First-principles data

## CsK2At3 [#164], (10-10) slab, 18.1 Å film
GGA-PBEsol results
specific surface energy: 0.2 J/m^2